ωB97M-V//ωB97X-D3(BJ) run on gaseous RuHCl2, name: dichlorohydridoruthenium finished: cation energy change on optimisation from the neutral molecule's geometry = -0.42 eV, E(anion//anion) − E(anion//neutral) = -0.18 eV
r²SCAN run on alpha-Al2O3 [R-3c], C on Al's site next to Ga on Al's site, charge +1 finished: QTAIM charge of a single O atom 3.3 Å away from the defect centre = -1.57 e, QTAIM charge of a single O atom 3.6 Å away from the defect centre = -1.68 e, QTAIM charge of a single Al atom 3.7 Å away from the defect centre = 2.52 e, QTAIM charge of a single O atom 4.1 Å away from the defect centre = -1.68 e, QTAIM charge of a single Al atom 4.5 Å away from the defect centre = 2.52 e
harmonic transition-state theory on optB88-vdW//rev-vdW-DF2 run on the reaction SiH3Cl* → SiH3* + Cl* on Si-terminated IrSi(011) (axes b < a < c) (remark: the same calculation in rev-vdW-DF2 missed its lab check on barriers; no saddle, as the path falls straight to the products; further bonds break past the saddle) finished: log10(k_f/s⁻¹) at 200 °C = 11.9, log10(k_f/s⁻¹) at 300 °C = 11.8, log10(k_f/s⁻¹) at 400 °C = 11.8, log10 of the reverse rate constant in s⁻¹ at 300 °C, per site at unit coverages = 0.3, log10 of the reactive sticking coefficient at 300 °C = -0.2
optB88-vdW//rev-vdW-DF2 run on the reaction (Cp)* → cyclo[CCHCHCHCH]* + H* on Co/Si-terminated CoSi(100) (remark: the same calculation in rev-vdW-DF2 missed its lab check; the barrier may be too low, as DFT didn't follow the whole path) finished: intrinsic activation energy of the surface step, from the adsorbed reactant = 1.32 eV